Calculated properties

Task: estimate the r2SCAN+rVV10 result for Zn2BaAs2(011) (Pnma).
Answer: surface formation energy 0.86 J m-2

Q: What does GGA-PBEsol give for SnInBa4Sb2O12 (R-3m)?
A: The formation enthalpy is -2.21 eV atom⁻¹.